Computed values

Task: estimate the r2SCAN result for a neutral native Si interstitial (Si_{i}) in FeB-type hafnium monosilicide (calculated in a cell of 32 atoms).
Answer: density of states within about 0.4 eV of the Fermi level 0.314 states/eV per atom

Q: What does r²SCAN+SOC give for ZrNb2N (P4/nmm)?
A: The volume is 15.4 Å³ per atom.

Task: estimate the HSE06 result for a neutral Ga vacancy in Nb2Co2GaBi (I-42d) (24-atom cell).
Answer: calculated widest gap near the Fermi level 0.374 eV and calculated gap between filled and empty levels 0.000 eV

Task: estimate the PBEsol result for the (010) surface of NbPtSi (Pnma) (5.7 Å film).
Answer: surface energy 2.60 J/m²

Q: What does r2SCAN give for a neutral Mg vacancy defect (VMg) (12-fold site) in Mg6CuGa2 (P-62m) (calculated in a cell of 27 atoms)?
A: The density of states within about 0.4 eV of the Fermi level is 0.348 states/eV per atom.

Q: What does PBEsol+DMFT give for La2Ru2Al (Immm)?
A: The largest lasting moment of a d shell in the paramagnet is 0.072 μB, the largest instantaneous moment of a d shell is 1.477 μB and the mass enhancement of the quasiparticles is 1.098.

Task: estimate the PET-OMat-S (machine-learned potential) result for a Hf dopant on a Ti site (HfTi) (3-fold site) in Ti8SiC3 (R-3m) (1 in every 16 substituted).
Answer: substitution energy -0.36 eV

Task: estimate the PBEsol result for an As dopant on a Se site (AsSe) (site 2 of 9) in a sheet of HfSn4SSe9 (1 in every 18 substituted) (remark: doubtful).
Answer: work function 5.67 eV

Q: What does r2SCAN give for Sc2Ge3S3Te3 (R3m) (remark: doubtful: it includes the strain energy of another functional's geometry)?
A: The formation energy is -0.76 eV per atom.

Task: estimate the HSE06 result for La2YSn (P4/mmm).
Answer: formation energy -0.50 eV per atom

Task: estimate the r2SCAN result for the (10-10) face of KCrS2 (potassium chromium disulfide) (P-3m1) (9.3 Å thin film).
Answer: ionization potential 4.43 eV

Q: What does r2SCAN give for a neutral C vacancy defect (VC) (next to 3 Hf and 3 Ta) in HfTa3C2As2 (P3m1) (calculated in a cell of 32 atoms)?
A: The mean outward shift of the defect site's first shell of neighbours is 0.038 Å and the largest shift of a host atom is 0.061 Å.

Task: estimate the HSE06 result for a neutral F vacancy (site 2 of 3) in Mn3ZnF8 (C222) (36-atom cell) (remark: not the ground state).
Answer: calculated widest gap near the Fermi level 2.079 eV, calculated gap between filled and empty levels 1.230 eV, net spin moment of the cell 44 μB and largest spin moment on one atom 4.498 μB

Task: estimate the HISS result for La3Mo2WN6 (C2/m).
Answer: volume 14.2 Å³ per atom

Task: estimate the mBEEF result for Sc substituting for Zr in ZrPdSi (Pnma) (1 in 8) (remark: doubtful: it includes the strain energy of another functional's geometry).
Answer: substitution energy 0.18 eV

Task: estimate the r²SCAN+D4 result for ordered In0.25Al0.625Ga0.125Te0.125Se0.375S0.5 (Cm) (remark: doubtful: it includes the strain energy of another functional's geometry).
Answer: energy of mixing from In2Al5GaTe4S4 and In2Al5GaSe4S4 in the Cm structure 0.201 meV/atom

Task: estimate the r2SCAN result for a Zr dopant on a Zn site (ZrZn) in zinc aluminate spinel (Fd-3m) (1 in every 8 substituted).
Answer: substitution energy 2.13 eV

Q: What does HSE06 give for CaMg3Zn (001) (P21/m) (7.8 Å thin film) (remark: doubtful: it includes the strain energy of another functional's geometry)?
A: The surface energy is 0.66 J/m².

Task: estimate the OFR2 result for Sc3Cu2Zn3 (P-62m).
Answer: density of states within about 0.4 eV of the Fermi level 0.778 states/eV per atom

Q: What does vdW-DF2 give for the (311) face of cuprite (dicopper oxide) (5.1 Å thin film)?
A: The ionization potential is 5.73 eV.
Experiment gives Cu2O (Pn-3m) an ionisation energy of 5.15 eV (photoemission threshold).

Task: estimate the PBEsol result for a neutral Nb-on-Ti antisite in Ti3Nb3Ge2Si (P31m) (27-atom cell).
Answer: density of states within about 0.4 eV of the Fermi level 0.811 states/eV per atom

Task: estimate the LDA result for a two-dimensional structure of Bi2Te3 (bismuth(III) telluride) (R3m) (2-layer-thick film).
Answer: hole mass (harmonic mean over directions) 0.232 m_e

Q: What does HSE06 give for Pb2SnS3 (Immm)?
A: The calculated smallest direct gap is 0.395 eV.

Q: What does r²SCAN+SOC give for the (110) surface of CaYPt2 (Fm-3m) (12.1 Å film) (remark: doubtful: it includes the strain energy of another functional's geometry)?
A: The surface energy is 1.01 J/m².